Computed values

In experiments on Au2Na (Fd-3m), a = 7.81 Å (Cu2Mg type (C15)).
Task: estimate the PBE result for C15 Au2Na.
Answer: lattice constant a 7.940 Å

Task: estimate the PBEsol result for a (11-20) slab of Al2GaSb3 (≈9-Å-thick layer, film plane {110} in the underlying cubic frame).
Answer: lattice constant a 7.535 Å, lattice constant b 10.65 Å, mean distance to the nearest neighbour 2.652 Å and height between the outermost atoms 7.164 Å